Calculated properties

| crystal | space group | system | lab value | functional | remark | result |
|---|---|---|---|---|---|---|
| SrGeTeO6 | P312 | - | - | DD-r2SCANH | - | computed smallest direct gap 7.037 eV |
| Sr3PCl3 | Pm-3m | - | - | DFT (PBEsol) | - | bulk modulus 37 GPa |
| CaAu4Sb | F-43m | on the lattice of SrAu4Sb | - | HSE06 hybrid DFT | - | density of states within about 0.2 eV of the Fermi level 0.366 states/eV per atom |
| PtRuMoW | Pmmm | - | - | DFT (PBEsol) | - | formation energy -0.20 eV/atom |
| AuSn2Sb | R-3m | - | - | PET-OMAD-S (machine-learned potential) | - | volume 25.0 Å³/atom |
| BeSe | P42/mnm | +1% uniaxial strain along [001] | unstrained BeSe (zincblende, F-43m): smallest direct gap 5.5 eV (direct gap at zone centre) | HSE06 hybrid DFT | - | computed smallest direct gap 4.171 eV; energy relative to the unstrained cell 0.750 meV/atom; uniaxial stress, positive in tension 1.393 GPa |
| AgLi4Cl5 | R3m | -2% uniaxial strain along [1-100] | - | HSE12s | - | computed band gap 4.39 eV |
| Fr2CuAgTiS4 | C222 | +2% uniaxial strain along [010] | - | DFT (PBEsol) | without LO-TO splitting | highest zone-center phonon frequency 419 cm-1 |
| Ta2Co3Cu | R-3m | +4.5% shear strain between [0001] and [1-100] | - | HSE06 hybrid DFT | without LO-TO splitting | highest zone-center phonon frequency 425 cm-1 |
| PtIrGe | F-43m | - | - | r2SCAN meta-GGA | without LO-TO splitting | highest zone-center phonon frequency 242 cm-1 |
| Hg2Cd4S3TeSe2 | Cm | -2.4% biaxial strain in the (001) plane | - | GW (G0W0 from r2SCAN) | - | computed smallest direct gap 0.605 eV |
| CdPtY2 | Fm-3m | - | - | HSE06 hybrid DFT | doubtful: it includes the strain energy of another functional's geometry | formation energy -0.83 eV/atom |
| Zn7S3Te4 | Imm2 | +3% shear strain between [001] and [100] | - | r2SCAN meta-GGA | - | lowest optical phonon at the zone centre (negative if imaginary) 38.03 cm⁻¹ |
| AlZr2C MAX phase | - | - | - | r2SCAN meta-GGA | - | lowest optical phonon at the zone centre (negative if imaginary) 69.45 cm⁻¹ |
| ZnAuAgSiTe4 | I-4 | - | - | r2SCAN meta-GGA | - | volume 29.7 Å³/atom |
| BiNa5F8 | C2/m | on the lattice of Ag5BiF8 | - | DFT (PBEsol) | - | lowest optical phonon at the zone centre (negative if imaginary) -32.88 cm⁻¹; mean electronic relative permittivity 2.077; long-wavelength refractive index (mean over directions) 1.441 |